First-principles data

AlAs (space group F-43m), in shear on (110) along [1-10], other stresses relaxed
functional: r²SCAN
shear-induced dilatation at 1.4% shear strain: 0.0 %
shear-induced dilatation at 3.5% shear strain: 0.0 %
shear-induced dilatation at 7% shear strain: -0.1 %
shear-induced dilatation at 10.5% shear strain: -0.3 %
shear-induced dilatation at 14% shear strain: -0.6 %
shear-induced dilatation at 17.5% shear strain: -1.0 %

gallium sesquioxide (space group R-3c, #167), corundum-type structure, in shear on (0001) along [-1100], other stresses relaxed
functional: r²SCAN
remark: past the first instability in r2SCAN
shear-induced dilatation at 17.5% shear strain: 2.8 %
shear-induced dilatation at 21% shear strain: 4.2 %
shear-induced dilatation at 22.8% shear strain: 5.1 %
shear-induced dilatation at 24.5% shear strain: 6.0 %

Al3 Pd2 (space group P-3m1, #164), D513 structure, in tension along [10-10], other stresses relaxed
functional: r²SCAN
volumetric strain at a tensile strain of 15%: 6.2 %
volumetric strain at a tensile strain of 17.5%: 7.0 %
volumetric strain at a tensile strain of 20%: 7.7 %
volumetric strain at a tensile strain of 22.5%: 8.3 %
volumetric strain at a tensile strain of 25%: 9.1 %

titanium(III) nitride (space group Fm-3m, #225), under a constant hydrostatic pressure of 8 GPa, in tension along [111], other stresses relaxed, stress and strain counted from the hydrostatic state
functional: r²SCAN
remark: past the first instability in r2SCAN
volumetric strain at a tensile strain of 17.5%: 9.9 %

osmium (space group P6<sub>3</sub>/mmc, #194), in tension along [2-1-10], other stresses relaxed
functional: r²SCAN
volumetric strain at a tensile strain of 13.8%: 6.1 %
volumetric strain at a tensile strain of 15%: 6.2 %

NbN (space group Fm-3m), under a constant hydrostatic pressure of 4 GPa, in tension along [111], other stresses relaxed, stress and strain counted from the hydrostatic state
functional: r²SCAN
remark: in r2SCAN the structure is unstable, or nearly so, even before it's strained
volumetric strain at a tensile strain of 1%: 0.2 %
volumetric strain at a tensile strain of 2.5%: 0.5 %
volumetric strain at a tensile strain of 5%: 1.0 %
volumetric strain at a tensile strain of 7.5%: 1.6 %
volumetric strain at a tensile strain of 10%: 2.0 %
volumetric strain at a tensile strain of 12.5%: 2.3 %

titanium diboride (space group P6/mmm, #191), AlB2-type structure, in shear on (0001) along [2-1-10], other stresses relaxed
functional: r²SCAN
shear-induced dilatation at 21% shear strain: 5.1 %
shear-induced dilatation at 24.5% shear strain: 6.6 %
shear-induced dilatation at 28% shear strain: 8.2 %
shear-induced dilatation at 31.5% shear strain: 10.0 %
shear-induced dilatation at 35% shear strain: 11.6 %
shear-induced dilatation at 38.5% shear strain: 13.2 %

columbium (space group Im-3m, #229), in tension along [111], other stresses relaxed
functional: r²SCAN
volumetric strain at a tensile strain of 1%: 0.1 %
volumetric strain at a tensile strain of 2.5%: 0.2 %
volumetric strain at a tensile strain of 3.8%: 0.3 %
volumetric strain at a tensile strain of 4.4%: 0.3 %
volumetric strain at a tensile strain of 5%: 0.4 %
volumetric strain at a tensile strain of 7.5%: 0.8 %

aluminium nitride (space group P6<sub>3</sub>mc, #186), periodically ordered alloy containing 1 C_Al per 8 Al lattice sites, wurtzite structure, neutral Al7CN8 cell of symmetry Cm, in tension along [0001], other stresses relaxed
functional: r²SCAN
remark: the cell distorts with no load, and only one orientation of that was followed
volumetric strain at a tensile strain of 12.8%: 8.7 %
volumetric strain at a tensile strain of 13.1%: 8.9 %
volumetric strain at a tensile strain of 13.4%: 9.2 %
volumetric strain at a tensile strain of 13.8%: 9.6 %

BeTe (space group F-43m), in tension along [110], other stresses relaxed
functional: r²SCAN
volumetric strain at a tensile strain of 15%: 7.7 %
volumetric strain at a tensile strain of 17.5%: 8.8 %
volumetric strain at a tensile strain of 20%: 9.8 %
volumetric strain at a tensile strain of 22.5%: 10.8 %
volumetric strain at a tensile strain of 25%: 11.8 %
volumetric strain at a tensile strain of 27.5%: 12.7 %

zirconium(III) nitride (space group Fm-3m, #225), in tension along [210], other stresses relaxed
functional: r²SCAN
volumetric strain at a tensile strain of 15%: 8.1 %
volumetric strain at a tensile strain of 17.5%: 9.6 %
volumetric strain at a tensile strain of 20%: 11.2 %

elemental ruthenium (space group P6<sub>3</sub>/mmc, #194), periodically ordered alloy containing 1 Cd_Ru per 16 Ru lattice sites, neutral Ru15Cd cell of symmetry P-6m2, in tension along [0001], other stresses relaxed
functional: r²SCAN
remark: run without spin, though a magnetic state lies lower at the highest stress
volumetric strain at a tensile strain of 1%: 0.5 %
volumetric strain at a tensile strain of 2.5%: 1.3 %
volumetric strain at a tensile strain of 5%: 2.8 %
volumetric strain at a tensile strain of 7.5%: 4.2 %
volumetric strain at a tensile strain of 10%: 5.7 %
volumetric strain at a tensile strain of 12.5%: 7.1 %

ruthenium monosilicide (space group Pm-3m, #221), in biaxial tension in (111), equal strains in the plane, free along its normal
functional: r²SCAN
remark: past the first instability in r2SCAN
volumetric strain under a biaxial strain of 6%: 7.1 %
volumetric strain under a biaxial strain of 8%: 10.3 %
volumetric strain under a biaxial strain of 10%: 13.6 %
volumetric strain under a biaxial strain of 12%: 17.1 %
volumetric strain under a biaxial strain of 14%: 20.8 %
volumetric strain under a biaxial strain of 16%: 24.6 %

CdS (space group F-43m), in shear on (111) along [1-10], other stresses relaxed
functional: r²SCAN
shear-induced dilatation at 1.4% shear strain: 0.0 %
shear-induced dilatation at 3.5% shear strain: -0.1 %
shear-induced dilatation at 7% shear strain: -0.2 %
shear-induced dilatation at 10.5% shear strain: -0.5 %
shear-induced dilatation at 14% shear strain: -1.0 %
shear-induced dilatation at 17.5% shear strain: -1.5 %

TiSi2 (space group Fddd), C54 structure, axes b < a < c, in uniaxial strain normal to (010), lateral lattice held
functional: r²SCAN
volumetric strain at a tensile strain of 1.2%: 1.2 %
volumetric strain at a tensile strain of 3%: 3.0 %
volumetric strain at a tensile strain of 6%: 6.0 %
volumetric strain at a tensile strain of 9%: 9.0 %
volumetric strain at a tensile strain of 12%: 12.0 %
volumetric strain at a tensile strain of 15%: 15.0 %

MoSi2 (space group P6222), C40 structure, in tension along [0001], other stresses relaxed
functional: r²SCAN
remark: treated as a metal, though r2SCAN gives it a small gap; past the first instability in r2SCAN
volumetric strain at a tensile strain of 30%: 20.9 %
volumetric strain at a tensile strain of 32.5%: 22.9 %